Within r2SCAN, the (201) surface of Sc2MgGa2 [P4/mbm] (ending in Ga over Sc) is found to have a tensile surface stress averaged over directions of 0.8 N/m.
The (110) surface of rock-salt BaTe [Fm-3m] (ending in half a plane of BaTe over BaTe) was studied in r2SCAN+rVV10, where its tensile surface stress averaged over directions equals 0.3 N/m.
The (111) facet of CrB-type nickel monoboride (B termination above Ni) was studied in r2SCAN, where its tensile surface stress averaged over directions equals 6.0 N/m.
The (100) facet of MoNaSbO$_5$ [P2$_1$/c] (O termination above Na) was studied in r2SCAN, where its tensile surface stress averaged over directions equals -0.3 N/m.
The (100) facet of Rh$_3$Te$_4$ [C2/m] (half a layer of Rh termination above Te) was studied in r2SCAN, where its tensile surface stress averaged over directions equals 0.9 N/m.
The (10$\bar{1}$0) facet of In$_3$AuYb$_3$Ge$_2$ [P$\bar{6}$2m] (Yb termination above Ge) was studied in r2SCAN, where its tensile surface stress averaged over directions equals 1.1 N/m.
Within r2SCAN, the (001) surface of La3Ti2O7 [I4/mmm] (ending in O over La) is found to have a tensile surface stress averaged over directions of 1.4 N/m.
The (0001) surface of YZnSn [P63/mmc] (ending in half a plane of Y over Sn) was studied in r2SCAN, where its tensile surface stress averaged over directions equals -0.6 N/m.
The (100) facet of NbSc$_2$ [C2/m] (Sc termination above ScNb) was studied in r2SCAN, where its tensile surface stress averaged over directions equals 0.8 N/m.
The (010) facet of AlAu$_3$Mg$_2$ [Cmmm] (Mg termination above Au) was studied in r2SCAN, where its tensile surface stress averaged over directions equals 1.8 N/m.
The (0001) facet of CrAs (chromium monoarsenide) [P6$_3$/mmc] (half a layer of As termination above Cr) was studied in r2SCAN, where its tensile surface stress averaged over directions equals 0.5 N/m.
Within r2SCAN, the (001) surface of Y6PtSe2S3 [C2/m] (ending in half a plane of S over Y and Se) is found to have a tensile surface stress averaged over directions of 0.2 N/m.
Within r2SCAN, the (011) facet of PtRhSr [Imma] (half a layer of Pt termination above Sr) is found to have a tensile surface stress averaged over directions of 2.6 N/m.
Within r2SCAN, the (010) facet of WMg$_2$O$_5$ [Cmcm] (2 O termination above 2 Mg) is found to have a tensile surface stress averaged over directions of 1.0 N/m.
The (001) facet of B-diniobium pentoxide (O termination above O) was studied in r2SCAN, where its tensile surface stress averaged over directions equals 1.9 N/m.
The (100) facet of AlAgAu$_2$ [P4/mmm] (half a layer of Au termination above AgAl) was studied in r2SCAN, where its tensile surface stress averaged over directions equals 1.7 N/m.